Simulation summary

compound & symmetry & case & theory & remark & surface energy [J/m^2] & experiment \\
\hline
fluorite-type cobalt disilicide & - & (1 1 1) surface plane, slab thickness = 18.6 Å & r2SCAN & doubtful: it includes the strain energy of another functional's geometry & 1.6 & - \\
Hf$_2$NbN$_3$ & Cmcm & (0 0 1) surface plane, slab thickness = 6.7 Å & PBEsol & - & 1.7 & - \\
RuCuAl$_2$ & P4/mmm & (1 1 0) surface plane, slab thickness = 4.3 Å & PBE & doubtful: it includes the strain energy of another functional's geometry & 1.6 & - \\
LaRhSi$_3$ & I4mm & (1 0 0) surface plane, slab thickness = 6.4 Å & optB88-vdW & doubtful: it includes the strain energy of another functional's geometry & 1.3 & - \\
CuPt-ordered InAs$_{0.5}$Sb$_{0.5}$ & - & (11$\bar{2}$0) surface plane, slab thickness = 8.9 Å & SevenNet-0 (machine-learned potential) & - & 0.3 & - \\
PtNiGeSi & Pmn2$_1$ & (1 0 0) surface plane, slab thickness = 7.1 Å & SevenNet-0 (machine-learned potential) & - & 1.0 & - \\
rutile tin dioxide & P4$_2$/mnm & (1 0 0) surface plane, slab thickness = 9.5 Å & MACE-MPA-0 (machine-learned potential) & - & 1.1 & - \\
titanium monosilicide & Fm$\bar{3}$m & (1 1 0) surface plane, slab thickness = 5.3 Å & PBE & doubtful: it includes the strain energy of another functional's geometry & 2.0 & - \\
CoNiB & Ima2 & (010) surface, 4.9 Å film & PBEsol & - & 3.2 & - \\
ordered Hg$_{0.5}$Zn$_{0.5}$S & P3m1 & (11$\bar{2}$0) surface plane, slab thickness = 5.9 Å & PBEsol & - & 0.3 & - \\
Ni3Cd2Sn2 & C2/m & (110) surface, 3.9 Å film & LDA & doubtful: it includes the strain energy of another functional's geometry & 1.5 & - \\
silica & Pna2$_1$ & (0 1 0) surface plane, slab thickness = 14.1 Å & PBEsol & - & 2.0 & SiO2 (amorphous): mean surface energy 0.27 J/m² (surface enthalpy) \\
BaZn$_2$As$_2$ & Pnma & (0 1 0) surface plane, slab thickness = 6.3 Å & LDA & - & 0.8 & - \\
NaPtInPb & F$\bar{4}$3m & (1 1 0) surface plane, slab thickness = 7.3 Å & PBEsol & - & 0.3 & - \\
ZrSnS4 & Imma & (110) surface, 10.2 Å film & PBEsol & doubtful: it includes the strain energy of another functional's geometry & 0.4 & - \\
calcium copper oxychloride & I4/mmm & (1 0 0) surface plane, slab thickness = 5.7 Å & PBE & doubtful: it includes the strain energy of another functional's geometry & 0.9 & - \\
yttrium monotelluride & P6$_3$/mmc & (11$\bar{2}$0) surface plane, slab thickness = 6.4 Å & PBE & - & 0.7 & - \\
Te$_2$GeO$_6$ & P2$_1$/c & (0 1 0) surface plane, slab thickness = 13.7 Å & SevenNet-0 (machine-learned potential) & - & 0.6 & - \\
Ti3N2 & R-3c & (0001) surface, 7.2 Å film & BLYP & doubtful: it includes the strain energy of another functional's geometry & 2.3 & - \\
CoAl$_2$ & P$\bar{3}$m1 & (11$\bar{2}$0) surface plane, slab thickness = 4.1 Å & PET-OMat-S (machine-learned potential) & - & 1.5 & - \\
FeB-type YNi & Pnma & (0 1 0) surface plane, slab thickness = 6.1 Å & r2SCAN & doubtful: it includes the strain energy of another functional's geometry & 1.4 & - \\
TaGeC2 & P63mc & (10-10) surface, 11.3 Å film & r²SCAN+rVV10 & doubtful: it includes the strain energy of another functional's geometry & 1.9 & - \\
beta-gallium(III) oxide & C2/m & (1 0 0) surface plane, slab thickness = 17.9 Å & PBE & doubtful: it includes the strain energy of another functional's geometry & 0.5 & - \\
Ga$_3$PAs$_2$ & Imm2 & (1 0 0) surface plane, slab thickness = 3.9 Å & PET-OMat-S (machine-learned potential) & - & 0.5 & - \\